DFT results

monoclinic Y6SiTe3S2 (C2/m) by rev-vdW-DF2 => average DOS within approximately ±0.4 eV of the Fermi level 0.380 states/eV per atom
orthorhombic IrRh5Pt2Al8 (Fmmm) by DFT-PBEsol => average DOS within approximately ±0.4 eV of the Fermi level 0.293 states/eV per atom, maximum zone-centre vibrational frequency of the computational cell 344.4 1/cm, enthalpy of mixing ΔH_mix from the Pmmm end members Rh3PtAl4 and Ir3PtAl4 -2.516 meV per atom
Sr10Bi4O3 (I4/mmm), neutral Bi-on-Sr antisite (site 2 of 4), 34-atom cell by r2SCAN+D3(BJ)+SOC (remark: doubtful) => average DOS within approximately ±0.4 eV of the Fermi level 0.247 states/eV per atom
trigonal Ta3Nb2VC6 (P3m1), Sc dopant on a Ta site (Sc_Ta) (site 2 of 3), 1 in every 12 substituted by DFT-HSE06 (remark: doubtful: the cells may differ in a second way, such as a distortion that only some of them made, so their differences needn't come from the stated change) => average DOS within approximately ±0.4 eV of the Fermi level 0.272 states/eV per atom
orthorhombic BaPtPdAl2 (Cmme), Rb dopant on a Ba site (Rb_Ba), 1 in every 6 substituted by DFT-r2SCAN => average DOS within approximately ±0.4 eV of the Fermi level 0.526 states/eV per atom
cubic Hf4Co7Ge6 (Im-3m), Pt dopant on a Ge site (Pt_Ge), 1 in every 12 substituted by MS-B86bl => average DOS within approximately ±0.4 eV of the Fermi level 0.464 states/eV per atom
Hf5Si4 (P41212) by r2SCAN+SOC => average DOS within approximately ±0.4 eV of the Fermi level 0.483 states/eV per atom
tetragonal Nb3Rh (P4/mmm), neutral antisite Nb on the Rh sublattice (Nb_Rh), 32 atoms per supercell by DFT-PBEsol => average DOS within approximately ±0.4 eV of the Fermi level 0.843 states/eV per atom
tetragonal MgZr2Mo (P4/mmm) by DFT-r2SCAN => average DOS within approximately ±0.4 eV of the Fermi level 0.891 states/eV per atom
tetragonal PtNi12Sb3 (P4/mmm), Zn dopant on a Ni site (Zn_Ni) (site 5 of 5), 8.33% Zn substitution by DFT-r2SCAN => average DOS within approximately ±0.4 eV of the Fermi level 1.032 states/eV per atom
La2IrGe3 (P6/mmm), Hf substituting for La (next to 12 Ge), 1 in 8 by MVS => average DOS within approximately ±0.4 eV of the Fermi level 0.377 states/eV per atom
orthorhombic ZrIBr2 (Ama2), Te dopant on an I site (Te_I), 1 in every 8 substituted by HISS (remark: doubtful: the cells may differ in a second way, such as a distortion that only some of them made, so their differences needn't come from the stated change) => average DOS within approximately ±0.4 eV of the Fermi level 0.076 states/eV per atom